{"compound": "low-density amorphous InGaZnO4 (4.75 g/cm³)", "system": "O atom (bonded to 1 In and 2 Ga; 2.97 Å from the defect) at an O vacancy (charge 0; the missing O was bonded to 1 In and 1 Ga; nearest metals In at 1.6 Å, Ga at 1.6 Å, In at 3.2 Å, Zn at 3.6 Å and Ga at 3.8 Å)", "method": "HSE06 on r2SCAN geometries", "remark": "such values missed their lab check; a learned potential made the glass", "¹⁷O C_Q [MHz]": 6.51}